Computed values

Q: What does r2SCAN meta-GGA give for Zr diffusion along the coincidence interface of Rh(111) with Al-terminated α-Al2O3(0001) (matched at 3:1 surface cells, rotated by 30°, Al2O3 strained by -2.2% and -2.2%) (remark: this method missed its lab check; an idealized interface; the cell's two interfaces act on each other across the thin layer)?
A: The ΔE$_{sub}$ of Zr relative to the most stable Zr state there is 0.00 eV.